Calculated properties

crystal	space group	case	theory	remark	result
one Y atom on free-standing monolayer 1H-MoSe2 with a vacancy of one Mo and all its six Se neighbours	-	where it lands	r²SCAN+rVV10	-	electrons lost by Y according to Bader charge analysis 1.79 e; Hirshfeld spin population of Y, N↑ − N↓ 0.12 Bohr magnetons; total spin magnetic moment 3 Bohr magnetons; d_min(Y–Se) 2.92 Å; d_min(Y–Mo) 3.35 Å
O₂ adsorption complex on clean Ru(101̄0)	-	molecularly adsorbed at 1.09 per nm²	r²SCAN+rVV10	at best metastable, as a reacted form is lower in r2SCAN+rVV10	shortest adsorbate–surface O–Ru distance 2.13 Å; largest adsorption-induced change in O-O bond length 0.223 Å
In-Zn-O in the amorphous phase (In:Zn at. ratio 1:1)	-	Zn atom (bonded to 5 O at 2.02 to 2.20 Å), pristine, quenched model 6	HSE06 on r²SCAN geometries	such values missed their lab check; a learned potential made the glass	nuclear quadrupole coupling constant C_Q of ⁶⁷Zn 24.6 MHz
*RhF₆ → *RhF₅ + *F on NH*-precovered Rh(111), 6.0 NH* nm⁻²	-	1.01 nm² of surface per periodic cell	harmonic transition-state theory on optB88-vdW//rev-vdW-DF2	the same calculation in rev-vdW-DF2 missed its lab check on clean surfaces' barriers; the layer rearranges into a higher form than its reference, and a lower one may exist; may be too fast, as any rise to the separated fragments isn't counted	log₁₀ of the forward rate constant k_f (s⁻¹) at 200 °C 4.6; log₁₀ of the forward rate constant k_f (s⁻¹) at 300 °C 5.9; log₁₀ of the forward rate constant k_f (s⁻¹) at 400 °C 6.9
the second intermediate in the aqueous cleavage of the B-N bond of B(NH2)2-NHB(NH2)2 (a cluster model of boron nitride) by F⁻	-	3 further explicit waters, etchant at 1 mol/L, associative path; at this point: adduct	B3LYP-D4/C-PCM	-	B–N_LG distance (LG: leaving group) 1.620 Å; B–F bond distance (new bond) 1.476 Å; angle θ between the newly formed bond and the bond to the leaving group (LG) 103 °
3C polytype of SiC (F-43m) with manganese substituting for 3.12% of the carbon at a dopant density of 1.5×10²¹ cm⁻³	-	periodic neutral doping, host r2SCAN lattice, single mirror plane at the site, without spin-orbit coupling	TASK on r²SCAN geometries	not checked against measurements; another form is close in energy, and other methods may prefer it	calculated majority-channel Mn d gap-level centroid, E − E_VBM 0.50 eV; calculated lower band edge of the majority-channel Mn d gap level with respect to the VBM -0.62 eV; calculated highest energy of the majority-spin Mn d-like gap state above the top of the valence band 1.12 eV; filling fraction of the majority-spin Mn d state in the bandgap 100 %; manganese share of the majority-spin Mn d band in the band gap 61 %
HfSiO4	I41/amd	Mn on Hf's site, net spin 4 μB at charge +1 and 3 μB at charge 0	r²SCAN	the spin is unsure; from an extrapolated curve; such values missed their lab check	relaxation energy in charge state +1, from the equilibrium geometry of charge state 0 0.55 eV; Huang-Rhys parameter for charge state +1, from the relaxed geometry of charge state 0 12
trimolybdenum silicide	Pm3̄n	diffusion of interstitial cobalt	r²SCAN	-	Bader atomic charge of cobalt in the transition-state configuration -1.06 e; transition-state cobalt magnetic moment 0 Bohr magnetons; relaxation volume at the saddle point 17.4 Å3; closest Co-Si contact in the saddle-point configuration 2.01 Å; closest Co-Mo contact in the saddle-point configuration 2.09 Å
O dangling bond (backed by one Si) with added H near the interface of SiO2 on Si(001) under 1.5% biaxial compression	-	a-SiO₂ side of interface 1, d = 5.4 Å	r²SCAN	one site in one model; a nearby site is lower; a lower state of another sort isn't counted; a lower structure may be missing; the same calculation in HSE06 missed its lab check	H binding energy with respect to the isolated atom, Fermi energy at the valence-band edge of Si (positive if binding is favourable) 4.89 eV; H detachment energy to a free atom (electron chemical potential at Si midgap, positive if bound) 4.60 eV; binding energy relative to an isolated H atom with the Fermi level at the Si conduction band minimum (positive = bound) 4.31 eV
anatase-phase TiO₂ with 2 Al substituted for Ti and 1 O atom removed in a cell of 32 formula units	-	most stable ordering identified (C2/m), optimized at zero stress	r²SCAN+rVV10	not checked against measurements	oxygen character of the valence-band-edge states 0.98; Ti contribution to the conduction band minimum 0.97
amorphous Ga-Zn oxide (Ga:Zn = 1:1)	-	O atom (bonded to 2 Ga and 1 Zn at 1.81 to 1.95 Å), defect-free, quenched sample 8	HSE06 on r²SCAN geometries	such values missed their lab check; a learned potential made the glass	¹⁷O quadrupolar coupling constant C_Q 5.95 MHz
a-SiO₂ with an areal fluorine density of 4.1×10¹⁴ cm⁻²	-	ligand transfer F* + AlCl2(CH3) → Cl* + AlFCl(CH3), which hands Cl to a top Si atom (originally bonded to 3 O and 1 F), simulation cell with a 1.45 nm² cross-section parallel to the surface	rev-vdW-DF2//r²SCAN+rVV10	not checked against measurements; one patch of a glass that a learned potential made; the surface is metastable, as it has a lower form	adsorption energy E_ads prior to reaction, with negative values for exothermic adsorption -0.69 eV; overall reaction energy, separated reactants to separated products 0.26 eV; energy of the adsorbed products relative to the separated reactants, before desorption -0.52 eV; desorption energy of the gaseous reaction product 0.79 eV
neutral hydrolysis of the Si–C bond of the SiC or SiCO model cluster Si(OH)₃-CH₂SiH₃ in water	-	6 further explicit waters, in pure water, an alternative to the lowest path found, dissociative path	r²SCAN-D4/SMD//B3LYP-D4	this method missed its lab check; rough, as a constrained structure stands in for a saddle	ΔG‡(25 °C, largest rise from reactants or any earlier minimum) 160.6 kJ mol⁻¹
gas-phase dissociative ionization e⁻ + GaBr3(SMe2) → GaBr2(SMe2)⁺ + Br + 2 e⁻	-	-	CCSD(T)//ωB97X-D3(BJ)	not checked against measurements	thermochemical reaction threshold ΔE(0 K) 10.14 eV
interstitial In near the interface of amorphous HfO2 on amorphous InGaZn4O7	-	6.8 Å into the amorphous InGaZn4O7 from interface 1, bonded to 5 O at charge +3, Fermi level at the VBM of amorphous InGaZn4O7, against tetragonal In	r²SCAN	one site in one model; includes a wider rearrangement of the stack; the defect moves or rebonds away from this site; not converged with the cell's size; not checked against measurements	formation energy of the +3 charge state -4.70 eV
the aqueous cleavage of the Si-N bond of SiF3-N(SiH3)2 (a cluster model of silicon nitride) by acetic acid	-	3 further explicit waters, etchant at 1 mol/L, associative path	ωB97M-V/C-PCM//B3LYP-D4	this method missed its lab check	Gibbs free energy of the fourth intermediate (adduct) relative to the separated reactants at 25 °C 9.5 kJ mol⁻¹; ΔG(TS5) relative to the separated reactants, Si-N bond breaking with H transfer, 25 °C 28.9 kJ mol⁻¹; ΔG of the product complex vs. separated reactants (25 °C) 5.1 kJ mol⁻¹
hexagonal lanthanum sesquioxide	-	hydrogen at an interstitial site paired with silicon substituting for lanthanum, charge 0, Cs symmetry, atom: the defect's Si, with 4 O as neighbours	r²SCAN	-	largest wavenumber from the one-atom partial Hessian (rest of the lattice frozen) 656 cm^-1; middle principal Einstein frequency of the atom with the rest of the lattice held fixed 653 cm^-1; Einstein-oscillator wavenumber ν̃_E for one atom vibrating along its axis of smallest force constant in an otherwise rigid lattice 571 cm^-1
F on O's site in amorphous In-Ga-Zn oxide (In:Ga:Zn = 2:3:1)	-	at an O site originally bonded to Ga at 1.86 Å, Ga at 1.87 Å, In at 2.30 Å, Fermi level at the conduction band minimum, against ½F2 and ½O2	HISS	a learned potential made the glass; not checked against measurements; one site in one model; includes a lasting rearrangement of the glass	energy required to form the defect in charge state +1 -0.38 eV
ligand-exchange intermediate for TiI₄(g) + Ga(CH₃)₃(g) → Ti(CH₃)I₃(g) + Ga(CH₃)₂I(g)	-	S = 0, new bonds formed and old bonds not yet broken	ωB97X-D3(BJ)	-	ΔS with respect to the free reactants at 298 K and 1 bar -178.0 J/(mol K); Ti···Ga separation in the additional bonding contact between the reactants 2.76 Å; Ti-Ga MBO (additional reactant–reactant bond) 0.23; Ti···C separation in the additional bonding contact between the reactants 3.00 Å; Ti-C MBO (additional reactant–reactant bond) 0.13; total Hirshfeld charge of the reactant 1 fragment -0.05 e
an Al vacancy near the interface of pseudomorphic Al0.5Ga0.5N on GaN(0001)	-	4.1 Å into the Al0.5Ga0.5N from interface 1, the Ga face, (0001), of GaN against Al0.5Ga0.5N, at a site bonded to 4 N	HISS	one site in one model; the defect moves or rebonds away from this site; a broken-symmetry spin state; the same calculation in HSE06 missed its lab check	U_eff = E(q+1) + E(q−1) − 2E(q) at q = +1 0.92 eV
nickel monosilicide	Pnma	one extra Si atom, in a Ni site, the original Ni pushed off it	PBEsol + defect scattering theory	not checked against measurements; less reliable, as a host atom has left its site	Tr(Δρ_0)/(3c) (c → 0) 28.1 μΩ cm per at.%
baddeleyite (zirconium(IV) oxide)	-	nitrogen substituting for oxygen paired with magnesium substituting for zirconium, charge +2, spin 1/2, on the O site with 3 Zr at a mean 2.09 Å, about C1 symmetry, nucleus: Zr with 7 O at 2.09 to 2.28 Å, 3.31 Å from the atom with the most spin	DD-PBE0 on HSE06 geometries	the isotropic part lacks core polarization	⁹¹Zr anisotropic hyperfine coupling constant b (A∥ = a + 2b) -2.86 MHz
wurtzite AlN	P63mc	Si on Al's site next to Ti on Al's site, charge 0, spin 1, about C1 symmetry	r²SCAN on HSE06 geometries	-	summed spin population Σρ(Al) 0.17 electrons; summed spin population Σρ(N) 0.26 electrons; summed spin population Σρ(Si) 0.02 electrons; summed spin population Σρ(Ti) 1.55 electrons
gaseous HfCp(NH2)2	-	name: diamido(cyclopentadienyl)hafnium	binary-encounter-Bethe (BEB) theory on G0W0 levels//ωB97X-D3(BJ)	not checked against measurements	peak total electron-impact ionisation cross-section 23.9 Å²; incident electron energy at maximum ionization cross section 68 eV
Si0.5Ge0.5(100), with OH on each dimer's Si and H on its Ge, on alternate sides of the row	-	C atom (in C5H13AlO; bonded to H, O and 2 C) of reacted AlMe2(OiPr) (turned into C5H14AlO2 (with OH from the slab, on Si)), coverage 0.82 per nm²	HSE06 ΔSCF on r²SCAN+rVV10 geometries	its lab check passed, but had no case like this; one random arrangement of the alloy; other products may be lower; less sure, as electrons probably drifted into a level that the hole pulls down	C 1s binding energy (referenced to the vacuum level of the adsorbate-free surface, calibrated to one measured line) 291.12 eV
Ta at the Cu(111)/α-quartz SiO₂(0001) coincidence interface with O-terminated SiO₂	-	most open Cu site, solute density 1/0.66 nm⁻², coincidence cell 4:1, twist 0°, ε(SiO₂) = 2.8%, 2.8%	r²SCAN	not checked against measurements; an idealized interface, with no sites tried inside the SiO2; may depend strongly on the coverage; the solute relaxes over 1 Å off that site	segregation energy from substitutional solution in bulk copper (negative when the solute is bound) -2.93 eV
Mg3CdTe4	P-43m	Na on Cd's site, an ordered alloy	DD-RSH-CAM	not converged with the cell's size; a lower state may be missing; a charge may not be stable; this method missed its lab check on levels	emission linewidth at 300 K for electron capture by the 0 charge state 0.38 eV
gas-phase protolysis WH2Cp2 + HBr → WHCp2Br + H2	-	-	ωB97X-D3(BJ)	-	r(W–H) of the reacting bond in the first reactant 1.70 Å; W–H Mayer bond order in the first reactant (reacting bond) 0.90; Hirshfeld atomic charge on tungsten in reactant 1 0.17 e; d(H–Br) of the reacting bond in the second reactant 1.42 Å; Mayer's bond order for the reacting hydrogen-bromine bond in the second-listed reactant 0.99
reaction SiCl* → Cl* + Si* on Ru/Si-terminated CsCl-type RuSi(110) precovered with 6.2 P per nm²	-	0.97 nm² of surface per periodic cell	optB88-vdW//rev-vdW-DF2	the same calculation in rev-vdW-DF2 missed its lab check on clean surfaces' barriers; the surface itself rearranges; the barrier may be too high, as the path starts above the reactants' lowest state	reverse activation barrier from the separately adsorbed products 0.05 eV
extra Sc atom in amorphous fluorosilicate glass (SiOF) with 7% F	-	in the +1 charge state, mean over the most stable site of each cell	r²SCAN	this method missed its lab check; the glass is a bond-switching model	separation of the scandium atom from its closest neighbor 1.82 Å
Zn on Al's site near the interface of amorphous Al2O3 on amorphous InGa3Zn2O8	-	0.2 Å into the amorphous Al2O3 from interface 2, at a site bonded to 4 O	HISS	one site in one model; a metastable level in HSE06; the same calculation in HSE06 missed its lab check	defect level (0/-1) above E_V of a-InGa₃Zn₂O₈ 1.83 eV
amorphous In-Ga-Zn oxide (In:Ga:Zn = 10:1:1)	-	O atom (neighbours In at 2.12 Å (which has 6 O), In at 2.18 Å (6 O), In at 2.20 Å (6 O), In at 2.30 Å (6 O)), defect-free, quenched sample 7, 1 eV broadening, energy scale calibrated to ZnO's measured peak	r²SCAN with half a core hole	such values missed their lab check; a learned potential made the glass	oxygen K-edge photoabsorption onset (defined by σ reaching 0.25 Mb) 531.60 eV; center of gravity of the O K-edge absorption from 528 to 548 eV 538.40 eV; O K-edge XAS peak position (1st of 2 peaks) 533.6 eV; energy of the 2nd of 2 maxima in the oxygen K-edge X-ray absorption spectrum 538.8 eV